- InGaZnO4 quenched into the amorphous state at 3 K ps⁻¹, In atom (with a share of the trapped electrons; neighbours O at 2.07, 2.10 and 2.36 Å; nearest metal In at 2.93 Å; 1.79 Å from the defect) at an O vacancy holding one H (charge -1; as H on metal; the missing O was bonded to 2 In and 1 Zn; nearest metals In at 1.8 Å, In at 1.8 Å, Zn at 2.0 Å, Ga at 3.0 Å and Ga at 3.4 Å): HSE06 on r2SCAN geometries (remark: such values missed their lab check, which had only other elements; a learned potential made the glass; metals trap two of the electrons, and in HSE06 such forms are almost never as stable as charge +1) QCC C_Q for In-115 408 MHz, asymmetry parameter of the nuclear quadrupole interaction 0.73